Within HSE, P at the Se position (site 1 of 3) in ordered Cd0.8Zn0.2Se [#119] (10% P) is found to have a calculated HOMO-LUMO gap of 0.000 eV.
A neutral vacancy on the Hf sublattice in a sheet of ordered Hf0.5Ti0.5Te2 (36-atom cell) was studied in HSE, where its calculated HOMO-LUMO gap equals 0.000 eV.
I substituting for Te in cinnabar HgTe [P3121] (1 in 12) was studied in PBEsol+D3, where its calculated HOMO-LUMO gap equals 0.000 eV.
Within HSE, vanadium at the Sn position in ordered Sn0.5Ge0.5O2 [#113] (25% V) is found to have a calculated HOMO-LUMO gap of 3.095 eV, a net spin magnetization integrated over the cell of 1 μB and a largest on-site spin moment of 1.001 μB.
A neutral S antisite on the Te site (site 4 of 4) in MoSTe [#156] (36-atom cell) was studied in HSE, where its calculated HOMO-LUMO gap equals 0.188 eV.
MgGeN2 [#156] (under +1.6% of biaxial strain in the (0001) plane (on the ordered crystal's own axes)) was studied in LDA, where its calculated HOMO-LUMO gap equals 0.000 eV.
Within rVV10, MgHg4Te5 [I-4m2] is found to have a calculated HOMO-LUMO gap of 0.000 eV.
Ag at the Pb position (next to 6 S) in ordered PbS0.6Se0.4 [#166] (5% Ag) was studied in revTPSS, where its calculated HOMO-LUMO gap equals 0.000 eV.
N at the O position in hexagonal GeO2 (1 in 18) was studied in PBE0@PBE, where its calculated HOMO-LUMO gap equals 3.903 eV, its net spin magnetization integrated over the cell equals 1 μB and its largest on-site spin moment equals 0.309 μB.
A neutral Zr antisite on the Hf site in HfZr2S6 [#164] (36-atom cell) was studied in GGA-PBE, where its calculated HOMO-LUMO gap equals 0.000 eV.
Within vdW-DF, TiSn2S4Se2 [Cm] is found to have a calculated HOMO-LUMO gap of 0.060 eV.
Within optB88-vdW, a substitutional Bi atom in t-Te (under +1% of biaxial strain in the (0001) plane, 1 in 27) is found to have a calculated HOMO-LUMO gap of 0.000 eV.
Within LDA, I at the Te position in ordered In0.75Ga0.25Te0.25Se0.75 [#156] (1 in 4) is found to have a calculated HOMO-LUMO gap of 0.000 eV.
Within revTPSS, As substituting for Te in Sn3Se2Te [P-3m1] (1 in 4) is found to have a calculated HOMO-LUMO gap of 0.000 eV.
Within GFN1-xTB (tight binding), ordered Ge0.25Si0.75 [#10] is found to have a calculated HOMO-LUMO gap of 0.121 eV.
Au at the Zn position in ordered Mg0.5Zn0.5O [#166] (under -1.5% of biaxial strain in the (0001) plane ({111} on the underlying cubic axes), 25% Au) was studied in revPBE+D3(BJ), where its calculated HOMO-LUMO gap equals 0.049 eV.
Within r²SCAN, a neutral vacancy on the Sb sublattice (site 1 of 6) in ordered Ga0.5Al0.5Sb [#156] (36-atom cell) is found to have a calculated HOMO-LUMO gap of 0.000 eV.
Within vdW-DF-cx, a neutral H interstitial in ordered Mg0.25Cd0.25Zn0.5O [#156] (48-atom cell) is found to have a calculated HOMO-LUMO gap of 0.000 eV.
wurtzite InN [P63mc] was studied in r²SCAN, where its calculated HOMO-LUMO gap equals 0.063 eV.
Within r2SCAN+rVV10, a neutral vacancy on the W sublattice (site 1 of 2) in ordered W0.5Mo0.5SeTe [#156] (36-atom cell) is found to have a calculated HOMO-LUMO gap of 0.000 eV.
A neutral Cu interstitial in CaZnF4 [#15] (24-atom cell) was studied in HSE, where its calculated HOMO-LUMO gap equals 1.040 eV, its net spin magnetization integrated over the cell equals 0.999 μB and its largest on-site spin moment equals 0.206 μB.
Within GFN1-xTB (tight binding), the neutral C self-interstitial in HfSi4C5 [#82] (40-atom cell) is found to have a calculated HOMO-LUMO gap of 0.408 eV.
Within RPBE, a neutral vacancy on the Ge sublattice (site 10 of 10) in ordered Ge0.625Si0.375 [#1] (32-atom cell) is found to have a calculated HOMO-LUMO gap of 0.000 eV.
Within HSE03, a substitutional B atom in a sheet of C (3.12% B) is found to have a calculated HOMO-LUMO gap of 0.000 eV.
Within GGA-PBE, Bi at the Se position (6-fold site) in BaTiSe2H2 [#25] (1 in 8) is found to have a calculated HOMO-LUMO gap of 0.000 eV.
Within revPBE, a neutral vacancy on the As sublattice (site 2 of 7) in In2Ga5As7 [#1] (28-atom cell) is found to have a calculated HOMO-LUMO gap of 0.000 eV.
Within GGA-PBEsol, As at the Te position (site 2 of 3) in ordered GeS0.25Te0.75 [#6] (16.7% As) is found to have a calculated HOMO-LUMO gap of 0.000 eV.
A neutral vacancy on the Ge sublattice (next to 1 Ge and 3 Si) in ordered Ge0.375Si0.625 [#35] (32-atom cell) was studied in GFN1-xTB (tight binding), where its calculated HOMO-LUMO gap equals 0.000 eV.
W at the Mo position (site 1 of 2) in TiMo3S8 [#187] (1 in 12) was studied in r²SCAN, where its calculated HOMO-LUMO gap equals 0.000 eV.
Mn substituting for Sc (site 1 of 2) in Sc2PbSnO6 [R3] (1 in 6) was studied in GGA-PBE, where its calculated HOMO-LUMO gap equals 0.000 eV.
Within HSE, a neutral Se vacancy (site 2 of 3) in In3GaSe3S [P3m1] (32-atom cell) is found to have a calculated HOMO-LUMO gap of 0.348 eV.
LaCeBr6 [#174] was studied in GGA-PBEsol, where its calculated HOMO-LUMO gap equals 1.210 eV.